DFT results

AlIn<sub>5</sub>P<sub>2</sub>As<sub>3</sub>Sb (#8) | DFT-PBE (remark: doubtful: it includes the strain energy of another functional's geometry) | energy of mixing from In6P2As3Sb and Al6P2As3Sb in the Cm structure: 16.98 meV/atom